Calculated properties

* ScTiMn4 (F-43m): AM05 (remark: doubtful) electronic density of states near the Fermi level (within about 0.2 eV) 1.441 states/eV per atom, spin polarisation of the electronic states near the Fermi level 44.95 %, largest on-site spin moment 1.251 μ_B
* NbIrCo (P63/mmc), +3.6% strain along [11-20], no Poisson relaxation: MS-PBEl electronic density of states near the Fermi level (within about 0.2 eV) 0.777 states/eV per atom, strain energy per atom 24.29 meV/atom, σ (uniaxial, tension positive) 15.40 GPa
* V6N2O (P-31m): BLYP electronic density of states near the Fermi level (within about 0.2 eV) 0.748 states/eV per atom
* Pt2Mo-type VNi2 (Immm), -0.8% equibiaxial strain in (010): OFR2 electronic density of states near the Fermi level (within about 0.2 eV) 0.841 states/eV per atom, mean magnitude of the group velocity on the Fermi surface 3.580 10⁵ m/s
* Ti3Fe2Ga (P4/mmm): HSE electronic density of states near the Fermi level (within about 0.2 eV) 0.299 states/eV per atom, G_VRH 100.2 GPa, Young's modulus (Voigt–Reuss–Hill average) 252.4 GPa, C11 325.8 GPa, C12 80.08 GPa, C13 137.5 GPa
* Al4NP2Sb (P3m1), in the Ga4NP2Sb lattice: GGA-PBEsol electronic density of states near the Fermi level (within about 0.2 eV) 0.123 states/eV per atom
* TiMoNiAu (P4mm): r²SCAN electronic density of states near the Fermi level (within about 0.2 eV) 1.173 states/eV per atom, mean magnitude of the group velocity on the Fermi surface 1.915 10⁵ m/s, unscreened plasma energy averaged over polarisation directions 3.522 eV, intraband plasma energy for polarisation parallel to the basal plane 3.799 eV, Drude plasma energy ħω_p along the c axis 2.892 eV, directionally averaged resistivity–mean free path product 9.005 10⁻¹⁶ Ω m²
* MgAgBi (P63mc): PBEsol+SOC electronic density of states near the Fermi level (within about 0.2 eV) 0.215 states/eV per atom
* Zr3VC4 (Cmmm), on the lattice of Zr3TaC4: r2SCAN+SOC electronic density of states near the Fermi level (within about 0.2 eV) 0.349 states/eV per atom
* BaCrNiAs2 (I-4m2): vdW-DF-cx electronic density of states near the Fermi level (within about 0.2 eV) 0.526 states/eV per atom, spin polarisation of the electronic states near the Fermi level 78.21 %, largest on-site spin moment 2.375 μ_B
* Y2SbTe (P4/mmm): GGA-PBEsol electronic density of states near the Fermi level (within about 0.2 eV) 0.374 states/eV per atom, mean magnitude of the group velocity on the Fermi surface 7.220 10⁵ m/s, G_VRH 37.71 GPa, Young's modulus (Voigt–Reuss–Hill average) 95.48 GPa, C11 115.0 GPa, C12 73.74 GPa
* Au3Ga2B (Pmm2), in the Ir3Ga2B lattice: r2SCAN-L electronic density of states near the Fermi level (within about 0.2 eV) 0.307 states/eV per atom
* Zr4AlAsN2 (P-6m2): GGA-PBEsol electronic density of states near the Fermi level (within about 0.2 eV) 0.332 states/eV per atom, G_VRH 102.5 GPa, Young's modulus (Voigt–Reuss–Hill average) 253.6 GPa, C11 272.3 GPa, C12 92.79 GPa, C13 108.1 GPa
* CdCuGe2P4 (I-4): TPSS electronic density of states near the Fermi level (within about 0.2 eV) 0.479 states/eV per atom
* LaPdAsF (P4/nmm): GGA-PBEsol electronic density of states near the Fermi level (within about 0.2 eV) 0.911 states/eV per atom, G_VRH 41.85 GPa, Young's modulus (Voigt–Reuss–Hill average) 110.9 GPa, C11 158.4 GPa, C12 70.23 GPa, C13 89.17 GPa
* TiTa (P4/mmm): r2SCAN-L electronic density of states near the Fermi level (within about 0.2 eV) 2.072 states/eV per atom, mean magnitude of the group velocity on the Fermi surface 3.582 10⁵ m/s
* PtPdAgSi (P4mm): LDA electronic density of states near the Fermi level (within about 0.2 eV) 0.282 states/eV per atom, mean magnitude of the group velocity on the Fermi surface 7.202 10⁵ m/s
* MoRhCu (Imm2): HSEsol electronic density of states near the Fermi level (within about 0.2 eV) 0.456 states/eV per atom, mean magnitude of the group velocity on the Fermi surface 6.010 10⁵ m/s
* Sc3Ag2Al (P-3m1): LAK electronic density of states near the Fermi level (within about 0.2 eV) 0.692 states/eV per atom
* YSc5Al4 (P4/mmm): PBEsol+SOC (remark: doubtful: the average over energy may be far from the value at the Fermi level itself, and can even change the other way) electronic density of states near the Fermi level (within about 0.2 eV) 0.740 states/eV per atom
* Sc2ZnSb (Amm2), in the Y2ZnSb lattice: r²SCAN electronic density of states near the Fermi level (within about 0.2 eV) 0.797 states/eV per atom, mean magnitude of the group velocity on the Fermi surface 3.058 10⁵ m/s, unscreened plasma energy averaged over polarisation directions 2.891 eV, directionally averaged resistivity–mean free path product 19.87 10⁻¹⁶ Ω m²
* WCu3 (P63/mmc), in the WIr3 lattice: vdW-DF3-opt2 electronic density of states near the Fermi level (within about 0.2 eV) 0.832 states/eV per atom
* Ti2PdSi2 (Immm): HSE electronic density of states near the Fermi level (within about 0.2 eV) 0.538 states/eV per atom, G_VRH 92.74 GPa, Young's modulus (Voigt–Reuss–Hill average) 235.4 GPa, polycrystalline Poisson's ratio ν (Hill average) 0.269, v_L (polycrystal) 7.117 km s⁻¹, v_t (polycrystal) 3.999 km s⁻¹
* Hf2Ti2N3 (I4/mmm): GGA-PBEsol electronic density of states near the Fermi level (within about 0.2 eV) 0.563 states/eV per atom, G_VRH 125.5 GPa, Young's modulus (Voigt–Reuss–Hill average) 319.1 GPa, C11 437.8 GPa, C12 170.3 GPa, C13 133.0 GPa